orthorhombic IrLa3Ge2 (Pnma) by DFT-r2SCAN => V/N 26.8 Å³ per atom
pyrite-type PtP2 (Pa-3) by DFT-r2SCAN => theoretical density 9.10 g/cm³, energy relative to competing phases -352 meV atom⁻¹, cohesive energy 4.94 eV per atom [measured: density = 9.238 g/cm³ (300 K)]